Calculated properties

## KNaCd2BiSb (Cm)
PET-OMat-S (machine-learned potential) results
V/N: 32.0 Å^3/atom

## Sr2Pd (I4/mcm), (101) face, t_film = 10.1 Å
TASK results
WF: 2.03 eV

## Mg2AgInSe4 (Cm), (010) face, t_film = 10.6 Å
DFT-r2SCAN results
E_vac − E_CBM: 4.23 eV

## Zr4GaPN2 (P-6m2), V_P^{0} defect, 32-atom simulation cell, with respect to the elemental phases
PET-OMAD-S (machine-learned potential) results
energy of formation: 2.96 eV